DFT results

Formula; Symmetry; System; Method; Remark; Result
(001) AuGa surface; Pnma; 9.7 Å thick; optB88-vdW; -; density of states within about 0.2 eV of the Fermi level 0.380 states/eV per atom
LiHg3; -; (0001) film, about 7 Å thick, with Cu for the outermost Hg; AM05; doubtful; density of states within about 0.2 eV of the Fermi level 0.302 states/eV per atom
TiSi; -; slab model of the (010) surface, ≈7 Å thick, Si → Al substitution at the outermost Si sites; r2SCAN; -; density of states within about 0.2 eV of the Fermi level 0.808 states/eV per atom
(001) C54 TiSi₂ surface; -; 4.3 Å thick; PBE+rVV10L; -; density of states within about 0.2 eV of the Fermi level 0.791 states/eV per atom
(101) Na₂Zn surface; I4/mcm; 9.0 Å thick; PBE; doubtful; density of states within about 0.2 eV of the Fermi level 0.553 states/eV per atom
PtIn2; Fm-3m; (111) surface, 7.5 Å film; PBE; -; density of states within about 0.2 eV of the Fermi level 0.585 states/eV per atom
MnFeNi; P3m1; -; PBE; -; "density of states within about 0.2 eV of the Fermi level 1.303 states/eV per atom; mean Fermi velocity 2.769 10⁵ m/s"
(100) PtPdGeSi surface; Pmn2₁; 3.6 Å thick; PBEsol; -; density of states within about 0.2 eV of the Fermi level 0.607 states/eV per atom
InSb; Pmmn; -; optB86b-vdW; -; "density of states within about 0.2 eV of the Fermi level 0.618 states/eV per atom; mean Fermi velocity 8.079 10⁵ m/s"
(100) AgCu₂Sn surface; Ama2; 4.4 Å thick; PBE; -; density of states within about 0.2 eV of the Fermi level 0.462 states/eV per atom
(112̄0) ZrNbCN surface; R3m; 9.6 Å thick; r2SCAN; doubtful; density of states within about 0.2 eV of the Fermi level 0.263 states/eV per atom
(010) alpha-ZrSi surface; -; 3.8 Å thick; LDA; -; density of states within about 0.2 eV of the Fermi level 0.664 states/eV per atom